Calculated properties

MgAl<sub>2</sub>O<sub>4</sub> (Imma, No. 74), (010) plane strained biaxially by -1.2% / PET-OMat-S (machine-learned potential) / energy relative to the unstrained cell: 3.783 meV/atom / mean in-plane stress, positive in tension: -5.293 GPa